Calculations on glassy Ta2O5–Al2O3–ZrO2 (63.6 mol% Ta2O5, 23.4 mol% Al2O3, 13.1 mol% ZrO2) with r2SCAN+rVV10 (remark: a learned potential made the glass) yield a mean Born charge (Al) of 3.26 e, a mean Born charge (O) of -2.31 e, a mean Born charge (Ta) of 5.79 e and a mean Born charge (Zr) of 5.38 e. Calculations on amorphous Si67Al33 oxide with r2SCAN+rVV10 (remark: a learned potential made the glass) yield a mean Born charge (Al) of 2.61 e, a mean Born charge (O) of -1.62 e and a mean Born charge (Si) of 3.16 e. With r2SCAN with HSE06's shift, we obtain for glassy In2O3-Ga2O3 (molar ratio 57:43) (remark: a learned potential made the glass) a refractive index at 633 nm of 2.025. With r2SCAN+rVV10, we obtain for glassy Ge29As41Te30 (at.%) (remark: a learned potential made the glass) a harmonic heat capacity (500 K) of 0.272 J/(g K) and a harmonic heat capacity (600 K) of 0.274 J/(g K). With DFT-r2SCAN, we obtain for amorphous Ti53Hf38Nb9 oxide (remark: a learned potential made the glass) a static dielectric constant of 26.059. With r2SCAN+rVV10, we obtain for glassy Al0.5Si0.5O1.11N0.43 (remark: a learned potential made the glass) a density of 2.886 g/cm³, a Young's modulus of 149.147 GPa, a mean coordination of the cations of 4.191, a mean bond length of 1.756 Å and a formation energy of -2.481 eV/atom. Calculations on glassy Si0.58Al0.42O0.63N0.77 with r2SCAN+rVV10 (remark: a learned potential made the glass) yield a harmonic heat capacity (100 K) of 0.198 J/(g K), a harmonic heat capacity (150 K) of 0.358 J/(g K), a harmonic heat capacity (200 K) of 0.503 J/(g K), a harmonic heat capacity (250 K) of 0.627 J/(g K), a harmonic heat capacity (300 K) of 0.730 J/(g K) and a harmonic heat capacity (400 K) of 0.881 J/(g K). Calculations on amorphous Si65P15Ca10Y10 oxide with r2SCAN+rVV10 (remark: a learned potential made the glass) yield an electronic dielectric constant of 2.40 and a static dielectric constant of 5.72.